{"compound": "rhombohedral MgH3SCl3", "space_group": "R3m", "method": "r2SCAN", "density [g/cm³]": 2.10, "energy above competing phases [meV/atom]": 32}
{"compound": "trigonal lithium cerium rhodium phosphide LiCeRh2P2", "space_group": "P-3m1", "method": "r2SCAN", "density [g/cm³]": 7.32, "energy above competing phases [meV/atom]": 22, "cohesive energy [eV/atom]": 5.01, "states at Fermi level [per eV per atom]": 0.52}
{"compound": "tetragonal yttrium bismuth oxide Y2BiO2", "space_group": "I4/mmm", "method": "r2SCAN", "density [g/cm³]": 6.89, "energy above competing phases [meV/atom]": -62, "cohesive energy [eV/atom]": 6.18, "states at Fermi level [per eV per atom]": 0.12}
{"compound": "orthorhombic RbI2Br", "space_group": "Pnma", "method": "r2SCAN+rVV10", "density [g/cm³]": 4.45, "energy above competing phases [meV/atom]": -9, "cohesive energy [eV/atom]": 2.31}
{"compound": "hexagonal Ti-Nb-Al compound TiNbAl", "space_group": "P63/mmc", "method": "r2SCAN", "density [g/cm³]": 5.56, "energy above competing phases [meV/atom]": -21, "cohesive energy [eV/atom]": 5.28, "states at Fermi level [per eV per atom]": 0.38}
{"compound": "Lu2IrH2", "space_group": "I4/mmm", "method": "r2SCAN+rVV10", "density [g/cm³]": 13.42, "energy above competing phases [meV/atom]": 7, "cohesive energy [eV/atom]": 5.16, "states at Fermi level [per eV per atom]": 0.19}
{"compound": "rhombohedral perovskite MnLaO3", "method": "r2SCAN", "density [g/cm³]": 6.71, "cohesive energy [eV/atom]": 6.14, "states at Fermi level [per eV per atom]": 0.11, "measured": "density = 6.785 g/cm³ (trigonal R-3c, polycrystal, XRD Rietveld); MnLaO3 (perovskite, Pnma): cohesive energy = 6.084 eV per atom"}
{"compound": "orthorhombic La-Y compound LaY3", "space_group": "Cmcm", "method": "PBEsol", "density [g/cm³]": 5.22, "states at Fermi level [per eV per atom]": 1.81}